Computed values

[HSE06+D3(BJ)] ordered PtS0.75Te1.25 [P3m1, No. 156], neutral Pt vacancy (VPt) (site 4 of 4), 36-atom cell, from the pure elements (remark: doubtful: it includes the strain energy of another functional's geometry): formation enthalpy = 3.27 eV
[DFT-HSE06] As3Ca2Rh4Ti [P-4m2, No. 115], neutral interstitial Rh (Rh_i), 30-atom cell, from the pure elements (remark: doubtful: it includes the strain energy of another functional's geometry): formation enthalpy = 0.94 eV
[DFT (LDA)] Pb2HfNbO6 [I4mm], neutral O vacancy (site 3 of 3), 30-atom cell, from the pure elements (remark: doubtful: it includes the strain energy of another functional's geometry): formation enthalpy = 5.66 eV
[DFT-HSE06] Cu4Zn3 [I4/mmm, No. 139], neutral Cu vacancy (VCu) (next to 8 Cu and 6 Zn), 35-atom cell, Zn-rich (remark: doubtful: it includes the strain energy of another functional's geometry): formation enthalpy = 0.28 eV
[DFT-r2SCAN] PdRhTi4 [P4/mmm, No. 123], neutral antisite Rh on the Ti sublattice (RhTi) (next to 4 Pd, 1 Rh and 9 Ti), 54-atom cell, from the pure elements: formation enthalpy = -0.15 eV
[DFT-PBEsol] AsIn6P5 [Pmm2, No. 25], neutral P vacancy (VP) (site 3 of 3), 24-atom cell, from the pure elements: formation enthalpy = 2.34 eV
[BLYP] LaZn3N3 [P63/mmc], neutral N vacancy (3-fold site), 42-atom cell, from the pure elements (remark: doubtful: it includes the strain energy of another functional's geometry): formation enthalpy = 3.01 eV
[rev-vdW-DF2] As2SSe2 [R-3m, No. 166], neutral Li interstitial defect (Li_i), 35-atom cell, from the pure elements: formation enthalpy = -0.84 eV
[DFT-PBEsol] Pd2PtRu3Si3 [Pm, No. 6], neutral antisite Ru on the Si sublattice (RuSi) (site 3 of 3), 36-atom cell, from the pure elements: formation enthalpy = 3.28 eV
[DFT-r2SCAN] Al4As5Ga3P2 [I-4m2, No. 119], neutral Ga vacancy (VGa) (next to 2 As and 2 P), 28-atom cell, from the pure elements: formation enthalpy = 4.43 eV
[DFT-PBEsol] ordered In0.125Ga0.25Al0.625N [Pmm2, No. 25], neutral antisite Ga on the Al sublattice (GaAl) (site 4 of 4), 32-atom cell, from the pure elements: formation enthalpy = 2.37 eV
[DFT-PBEsol] TiTaWMo [F-43m], neutral Mo-on-W antisite, 32-atom cell, from the pure elements: formation enthalpy = -0.23 eV